| compound | space group | theory | directionally averaged Drude plasma energy [eV] |
|---|---|---|---|
| La2CuGaSi | Cmcm | r2SCAN, from the Fermi surface | 1.91 |